Simulation summary

Crystal, Theory, Electron barrier from the first layer into the second [eV], Hole barrier from the first layer into the second [eV], Calculated first layer's gap [eV], Calculated second layer's gap [eV]
Ga0.3125Al0.6875Sb/Ga0.9375Al0.0625Sb interface on In0.0625Ga0.9375Sb(001), HSE06 + spin-orbit coupling, -0.474, -0.300, 1.365, 0.591